r2SCAN meta-GGA run on Mn5Fe2Ni3 (#123), (110) facet, 8.1 Å thick layer finished: magnetization M = 2.69 μB/atom
DFT (PBEsol) run on Mg2Rh5GaB2 (#127), lead on the gallium site (Pb_Ga), substituted fraction x = 1/4 finished: substitution energy E_sub = 2.18 eV
DFT (PBEsol) run on ordered Mg0.25Cd0.75O (#65) finished: volume per atom = 12.1 Å³ per atom
HSE06 hybrid DFT run on MnFe2PdNi2 (#99), (110) facet, 3.7 Å thick layer finished: theoretical VBM–CBM gap = 0.00 eV